Task: estimate the harmonic transition-state theory on r2SCAN+rVV10//rev-vdW-DF2 result for the reaction Ir(cod)(Cp)* → Ir(cyclo[CCHCHCHCH])(cod)* + H* on Ir(211) precovered with 1.6 (Cp) per nm² (1.82 nm² cell, cod: 1,5-cyclooctadiene) (remark: the same calculation in rev-vdW-DF2 missed its lab check on clean surfaces' barriers; the barrier may be far too high, as the path may not begin at the reactant's lowest pose; any barrier to entering the layer is left out; may be too fast, as any rise to the separated fragments isn't counted).
Answer: log10 of the reaction probability per collision from the gas (300 °C, if the layer doesn't block it) 0.0

Q: What does harmonic transition-state theory on RPBE//rev-vdW-DF2 give for the reaction O2* → 2 O* on Ru(0001) precovered with 5.9 CO per nm² (1.02 nm² cell) (remark: any barrier to entering the layer is left out; no saddle, as the path falls straight to the products)?
A: The log10 of the reaction probability per collision from the gas (300 °C, if the layer doesn't block it) is 0.0.

Task: estimate the harmonic transition-state theory on r2SCAN+rVV10//rev-vdW-DF2 result for the decomposition of surface-bound MoCl₅ to surface-bound MoCl₄ and Cl on Mo(321) with 10.8 coadsorbed NH per nm² (lateral cell area: 1.11 nm²) (remark: the same calculation in rev-vdW-DF2 missed its lab check on clean surfaces' barriers; the saddle has no imaginary mode on a rigid slab; the layer rearranges into a higher form than its reference, and a lower one may exist; may be too fast, as any rise to the separated fragments isn't counted).
Answer: log10 of the reaction probability per collision from the gas (300 °C, if the layer doesn't block it) 0.0

Task: estimate the harmonic transition-state theory on rev-vdW-DF2 result for the reaction Rh(Me-amd)(CO)₂* → Rh(CH₃NC(CH₃)NCH₂)(CO)₂* + H* on Rh(111) precovered with 10.2 O per nm² (1.57 nm² cell, Me-amd: N,N'-dimethylacetamidinate) (remark: this method missed its lab check on clean surfaces' barriers; any barrier to entering the layer is left out; may be too fast, as any rise to the separated fragments isn't counted).
Answer: log10 of the reaction probability per collision from the gas (300 °C, if the layer doesn't block it) 0.0